Calculated properties

| Formula | Symmetry | Case | Method | Remark | Result |
|---|---|---|---|---|---|
| F segregated to the (21-31) twin boundary of hcp Ru | - | most stable solute configuration, Γ = 1/0.93 atoms/nm² | DFT-r2SCAN | - | closest F-Ru separation at the solute atom 2.09 angstrom; Bader charge of the fluorine solute -0.71 e; Voronoi cell volume of the F solute 14.2 Å³ |
| 3C-SiC | F-43m | Mn on Si's site, 3C polytype, charge +1, spin 1, about Td symmetry, nucleus: Si with 4 C at 1.88 to 1.89 Å, 5.35 Å from the atom with the most spin, mean of 12 alike | DD-PBE0 on HSE06 geometries | may be spin-contaminated; the isotropic part lacks core polarization | isotropic part of the ²⁹Si hyperfine tensor -0.35 MHz; anisotropic ²⁹Si hyperfine constant b (A∥ = a + 2b) -0.12 MHz |
| cluster of 4 Nb atoms on freestanding single-layer MoS2 with one S vacancy per 16 top-layer S sites | - | lowest-energy structure found, unreacted with the surface | DFT-PBEsol | the same calculation in r2SCAN+rVV10 missed its lab check; rests on an intact structure that is metastable against reacting with the surface; the flat form isn't level | per-atom energy with the bulk metal as zero 1.82 eV |
| hydroxylated α-cristobalite SiO2(101) (single silanols, 4.9 OH/nm²) | - | reaction O-Sn(tBu)(NMe2)2* + H2O → O-Sn(tBu)(NMe2)(OH)* + HNMe2 (co-reactant's ligand exchange; following O-H* + Sn(tBu)(NMe2)3 → O-Sn(tBu)(NMe2)2* + HNMe2; the grafted Sn is bonded to one O of the surface), 1.63 nm² supercell | transition-state theory on HSE06-D3(BJ)//r²SCAN+rVV10 with a CCSD(T) cluster correction | r2SCAN+rVV10 missed its lab check on barriers; the products lie above the transition state | log10 surface reaction rate constant (s⁻¹, from the adsorbed state, 300 °C) 8.5; log10 surface reaction rate constant (s⁻¹, from the adsorbed state, 400 °C) 9.0 |
| amorphous indium-zinc oxide (1:1 In:Zn) | - | O atom (bonded to 2 In and 2 Zn at 1.96 to 2.22 Å), quenched, defect-free, sample ID 5 | LAK on r²SCAN geometries | such values missed their lab check; a learned potential made the glass | ¹⁷O QCC (C_Q) 3.58 MHz |
| Ti(OiPr)4 adsorbed on Ge(100)-(2×1), with one OH and one H on each dimer, and every OH on the same side of the row | - | intact molecule, surface coverage 0.39 nm^-2 | r²SCAN+rVV10 | at best metastable, as a reacted form is lower in r2SCAN+rVV10 | deformation energy of the surface 0.11 eV; adsorbate strain energy (distortion/interaction analysis) 0.46 eV; interaction energy of the deformed adsorbate and surface -1.75 eV; E_c^nl contribution to E_ads -0.66 eV |
| reconstructed, F-bearing fluorinated wurtzite ZnO(10-10) surface with 6.0 HF/nm² adsorbed | - | reaction HF(g) → HF(surface, split or whole), 1.34 nm² surface cell | rev-vdW-DF2//r²SCAN+rVV10 | not checked against measurements; a rebuilt layer, which a real surface needn't reach | mean differential reaction energy over the range from zero to this coverage -0.95 eV; mean reaction energy between 4.5 nm⁻² and this coverage -1.32 eV |
| amorphous In-Ga-Zn-O (In:Ga:Zn = 2:1:3) | - | mean spectrum of 8 random O atoms, melt-quench model no. 3, without defects, 1 eV smearing, energy calibration from the experimental ZnO peak position | LAK with a full core hole on r²SCAN geometries | such values missed their lab check; a learned potential made the glass | photon energy at which the O K-edge absorption cross section first reaches 0.25 Mb 532.14 eV; intensity-weighted mean energy of the O K-edge absorption (528–548 eV) 538.55 eV; location of the 1st of 2 maxima in the O K-edge absorption cross-section 534.1 eV; O K-edge absorption peak energy (2nd of 2 peaks) 537.6 eV |
| aluminum nitride | - | Pt atom occupying an Al lattice site, total magnetic moment 1 μB for q = -2 and 0 μB for q = -3 | HISS + one-dimensional multiphonon theory with HSE06 coupling | such values missed their lab check badly, and real capture can be far faster | direct NMP electron capture cross section, 300 K, charge state -2 8.7e-21 cm² |
| amorphous In-Ga-Zn-O (In:Ga:Zn = 3:2:1) | - | In atom (neighbours O at 2.11, 2.19, 2.19, 2.19 and 2.25 Å; H at 1.89 Å; nearest metal Ga at 3.07 Å; 1.89 Å from the defect) at an O vacancy holding one H (charge -1; as H on metal; the missing O was bonded to 2 In and 1 Ga; nearest metals In at 1.9 Å, In at 2.1 Å, Ga at 2.4 Å, Ga at 3.3 Å and Ga at 3.4 Å) | DFT-r2SCAN | such values missed their lab check, which had only other elements; a learned potential made the glass; it may ionize in a larger cell; metals trap two of the electrons, and in HSE06 such forms are almost never as stable as charge +1 | C_Q (e²qQ/h) of ¹¹⁵In 150 MHz; asymmetry parameter η of the electric field gradient tensor 0.55 |
| interstitial O near the interface of amorphous Al2O3 on bixbyite In2O3(001) | - | 5.0 Å into the amorphous Al2O3 from interface 1, bonded to 2 Al + 1 O at charge 0, bonded to 3 Al at charge -2 | DFT-HSE06 | one site in one model; its depth differs with its charge | net magnetic moment (spin only) in charge state -1 1 Bohr magnetons; shortest bond length of the O atom, to Al, charge state -1 1.881 angstrom; intrinsic atomic orbital (IAO) partial charge of O in charge state -1 -0.50 e; highest Hirshfeld atomic spin density, on O, q = -1 0.79 Bohr magnetons |
| amorphous HfO2 with 6.7 OH groups/nm² | - | surface Hf atom (bonded to 6 O, and to O of the adsorbate; 3.0 Å below the adsorbate-free surface's top heavy atom) beside the adsorbed product of the step O-H* + Ti(OiPr)4 → O-Ti(OiPr)3* + iPrOH, at a coverage of 0.84/nm² | r²SCAN ΔSCF on r²SCAN+rVV10 geometries | its lab check passed, but had no case like this; one small patch, and a learned potential made the glass; its calibration, in a metal, may not carry over; the product may have lower forms; less sure for a transition metal in a compound | BE(Hf 4f7/2) relative to E_vac of the surface prior to adsorption (single-line experimental calibration) 20.99 eV |